Calculated properties

Pd3Se2 in Cmcm | optB86b-vdW | density of states within about 0.4 eV of the Fermi energy 0.625 states/eV per atom
Y4SiSb2 in I-42d, Bi_Sb, 1 in 8 | DFT-HSE06 | ΔE_sub 0.60 eV
CuTiO3 (copper titanate) in P-1 | DFT-PBEsol | maximum spin magnetic moment on a single atom 0.524 Bohr magnetons
ZrRhAs in F-43m | GAM | theoretical electronic band gap 1.11 eV
Li3Al2GaO6 in C2/m | DFT-HSE06 (remark: doubtful: it includes the strain energy of another functional's geometry) | mixing enthalpy with respect to R-3m LiAlO2 and R-3m LiGaO2 7.719 meV atom⁻¹
Y2AuZn in P4/mmm, Pd_Au, 1 in 8 | DFT-r2SCAN | cell parameter a 3.588 angstrom | lattice constant c 7.045 angstrom | mean dopant-site bond length (CN = 8) 3.066 angstrom | per-atom volume change ΔV/V0 -0.431 %
Ta5Mo4Pt in P4/mmm | EAM (force field) | Voigt–Reuss–Hill shear modulus 77.63 GPa | polycrystalline Young's modulus (Hill) 207.2 GPa | elastic stiffness coefficient c11 287.3 GPa | elastic stiffness coefficient c12 168.1 GPa | elastic stiffness coefficient c13 170.8 GPa | elastic stiffness coefficient c33 284.9 GPa
BiTe2Br4 in P-1, Se_Te (site 2 of 2), 1 in 8 | DFT (LDA) | theoretical largest energy gap near the Fermi level 0.938 eV | theoretical HOMO-LUMO energy gap ΔEHL 0.938 eV